Formula, System, Functional, Remark, Result
monoclinic HfO2, "Lu_Hf-Lu_Hf, net spin 1 μB at charge +1 and 0 μB at charge 0", DFT (r2SCAN), one charge would lose its carrier to a band; the host itself traps this carrier about as well; this method missed its lab check, (+1/0) level relative to the valence band maximum -0.06 eV; (+1/0) level's depth below the conduction band minimum 4.65 eV
a bilayer of SnSSe (Se-Sn-S from the bottom) on HfSe2 in AbC BaC stacking, "sites lettered from the bottom, anions in capitals, strained to a common lattice", HSE06-D3(BJ) on r2SCAN+rVV10 geometries, "not checked against measurements; sensitive to the layer spacing, which this method didn't relax", energy difference relative to the AbC AcB stacking configuration 19.37 meV per unit cell
exchange reaction NiCl2(g) + AlH(CH3)2(g) → NiHCl(g) + Al(CH3)2Cl(g), -, CCSD(T)//ωB97X-D3(BJ), not checked against measurements; a large T1 diagnostic, ΔH_rxn at 298 K -24.6 kJ/mol
gas-phase protolysis SiH2(N(CH3)2)(OCH3) + CH3OH → SiH(N(CH3)2)(OCH3)2 + H2, -, CCSD(T)//ωB97X-D3(BJ), -, ΔH_rxn at 298 K -110.8 kJ/mol